Simulation summary

In2Ga2AsSb3 (Amm2) by SOGGA => theoretical HOMO-LUMO energy gap ΔE_HL 0.000 eV
Ba2ZnSn (Fm-3m), Sr-on-Ba substitution, site fraction 1/16 by DFT-HSE06 (remark: doubtful) => theoretical HOMO-LUMO energy gap ΔE_HL 0.197 eV
Sn4SeTe3 (P2/c), neutral Te vacancy defect (site 3 of 3), 32 atoms per supercell by LAK => theoretical HOMO-LUMO energy gap ΔE_HL 0.000 eV
Ag2BiSbSe4 (Imma), I-on-Se substitution (next to 3 Ag, 1 Bi and 2 Sb), site fraction 1/16 by rev-vdW-DF2 => theoretical HOMO-LUMO energy gap ΔE_HL 0.000 eV
Si13C (Imm2) by DFT-r2SCAN => theoretical HOMO-LUMO energy gap ΔE_HL 0.020 eV
wurtz-stannite copper cadmium tin sulfide, P-on-S substitution (site 2 of 3), 6.25% P-doped by DFT-PBEsol => theoretical HOMO-LUMO energy gap ΔE_HL 0.000 eV
Si4Ge3Sn (C2), C-on-Sn substitution, site fraction 1/6 by DFT-PBEsol => theoretical HOMO-LUMO energy gap ΔE_HL 0.179 eV
In2Ga3AsSb4 (Imm2) by SCAN+rVV10 => theoretical HOMO-LUMO energy gap ΔE_HL 0.000 eV